First-principles data

an O vacancy with 2 of its neighboring O swapped for 2 N, near the a-HfO2/a-In2O3 interface (a-In2O3 side of interface 1, d = 1.3 Å) was studied in DFT-HSE06 (remark: one site in one model; shallow levels aren't counted; a nearby site is lower; a lower state of another sort isn't counted), where its thermodynamically stable charge state with E_F at the valence band maximum of amorphous In2O3 equals 4 e and its q(E_F = E_CBM), a-In2O3 equals 2 e.